Simulation summary

Task: estimate the r2SCAN result for a free-standing 0.41 nm thick (110) film of iridium (No. 225) (3 atomic layers, 300 K, current along [1-10]) (remark: not checked against measurements).
Answer: conductance per unit width in the ballistic limit 8.67 G₀/nm, specific ballistic conductance Gb/A 1.64 ×10¹⁵ S/m², ratio of ballistic conductance per cross-sectional area to that of the bulk 0.820 and σ/σ_bulk in the constant relaxation time approximation with τ = τ_bulk 0.651

Task: estimate the r2SCAN-D4//ωB97X-D3(BJ) result for the gas-phase dissociative electron attachment e⁻ + MgCl(NEt2) → Mg(NEt2) + Cl⁻ (remark: not checked against measurements).
Answer: Eth (thermochemical, 0 K) 1.28 eV

Q: What does transition-state theory on r2SCAN+rVV10 give for the reaction O-H* + HfCp(OMe)3 → O-Hf(OMe)3* + CpH (HfCp(OMe)3 = (cyclopentadienyl)trimethoxohafnium) on hydroxylated monoclinic ZrO2(-111), with 4.5 bridging OH per nm² (1.33 nm² cell, gas at 10 Pa) (remark: this method missed its lab check on sticking probabilities; includes a rearrangement of the surface)?
A: The base-10 logarithm of the per-site net rate in s⁻¹ at 150 °C, assuming no competing reactions is 4.1, the base-10 logarithm of the per-site net rate in s⁻¹ at 250 °C, assuming no competing reactions is 4.1, the base-10 logarithm of the per-site net rate in s⁻¹ at 350 °C, assuming no competing reactions is 4.1 and the base-10 logarithm of the per-site net rate in s⁻¹ at 450 °C, assuming no competing reactions is 4.0.

Q: What does harmonic transition-state theory on RPBE//rev-vdW-DF2 give for the reaction Ti(C2H5)(CH3)Cl2* → Ti(C2H4)(CH3)Cl2* + H* on Al-terminated γ-TiAl(110) (remark: further bonds break past the saddle)?
A: The base-10 logarithm of the forward reaction rate constant in s⁻¹ at 200 °C is 3.7, the base-10 logarithm of the forward reaction rate constant in s⁻¹ at 300 °C is 5.3, the base-10 logarithm of the forward reaction rate constant in s⁻¹ at 400 °C is 6.5 and the log10 of the reverse rate constant in s⁻¹ at 300 °C, per site at unit coverages is 7.0.

Q: What does r2SCAN+rVV10 give for a 0°-aligned MoS2 bilayer undergoing interlayer slip from AbA-BcB to AbA-CaC stacking (at -1% biaxial strain, sites lettered from the bottom, anions in capitals) (remark: this method missed its lab check)?
A: The shear soliton width (Frenkel-Kontorova model) is 4.29 nm.

Task: estimate the RPBE//rev-vdW-DF2 result for the reaction H2* → 2 H* on Mo/Si-terminated tetragonal MoSi2(110).
Answer: ETS − EIS, with the adsorbed reactant as initial state 0.31 eV and saddle-point energy with respect to the gaseous reactant -0.07 eV

Task: estimate the transition-state theory on ωB97M-V//r2SCAN+rVV10 result for the reaction [C2H5O]* + Ru(EtCp)2 → EtCp* + [C2H5O]Ru(EtCp) (Ru(EtCp)2 = bis(ethylcyclopentadienyl)ruthenium) at a full inhibitor layer of ethanol (bound by EtOH + OH* → C2H5O* + H2O; 5.4 per nm²), less one molecule per cell, on a-Al2O3 with an OH site density of 7.2 sites/nm² (1.11 nm² cell, gas at 10 Pa) (remark: not checked against measurements; a higher saddle may lie on the way; from a constrained structure, not a true saddle; one patch of a glass that a learned potential made; the products lie above the transition state; the slab has a lower form; with estimated vibrations).
Answer: base-10 logarithm of the per-site net rate in s⁻¹ at 150 °C, assuming no competing reactions -43.6, base-10 logarithm of the per-site net rate in s⁻¹ at 250 °C, assuming no competing reactions -35.7 and base-10 logarithm of the per-site net rate in s⁻¹ at 350 °C, assuming no competing reactions -30.3

Q: What does HSE06-D3(BJ)//r2SCAN+rVV10 with a CCSD(T) cluster correction give for the etch step (*N)2(*NH)Si(OH) + HCl(g) → (*N)2(*NH)SiCl + H2O(g) (HCl replacing OH) on β-Si3N4(0001) with 6.0 OH and 6.0 NH per nm² (1.50 nm² cell) (remark: not checked against measurements; the surface is metastable, as it has a lower form)?
A: The adsorption energy E_ads before reaction (negative = exothermic) is -0.28 eV, the energy of the separated products relative to the separated reactants is 0.31 eV, the ΔE (separated reactants → adsorbed products) is -0.10 eV and the desorption energy of the gas-phase product is 0.41 eV.

Q: What does RPBE//r2SCAN+rVV10 give for the reaction CoCp(CO)2 → Co(C5H5)(CO)* + CO* (CoCp(CO)2 = dicarbonyl(cyclopentadienyl)cobalt) on bare Ru(0001) surface (1.01 nm² cell) (remark: not checked against measurements)?
A: The reaction energy to the adsorbed products, relative to the separated reactants is -1.83 eV.

Task: estimate the CCSD(T)//ωB97X-D3(BJ) result for gaseous ScI (name: scandium monoiodide) (remark: not checked against measurements; a ground state's spin is unsure; probably a little low, as the bonds to iodine come out too short).
Answer: vertical electron affinity (VEA) 1.37 eV

Task: estimate the TASK result for V_O–2H complex near the interface of a-HfO2 on a-InGaZnO4 (2.4 Å into the amorphous InGaZnO4 from interface 1) (remark: one site in one model; a metastable level in HSE06; the glass itself may hold the carrier; includes a wider rearrangement of the stack; the same calculation in HSE06 missed its lab check).
Answer: ε(+1/0) − E_VBM, a-InGaZnO4 2.40 eV

Q: What does scalar-relativistic ωB97M-V give for the isolated neutral S–Zr diatomic system (lowest electronic state found, relative to the separate atoms) (remark: not checked against measurements)?
A: The V(r = 1.1 Å) is 74.56 eV, the V(r = 1.2 Å) is 47.69 eV, the V(r = 1.3 Å) is 30.41 eV, the V(r = 1.4 Å) is 18.17 eV, the V(r = 1.5 Å) is 9.497 eV and the V(r = 1.6 Å) is 3.652 eV.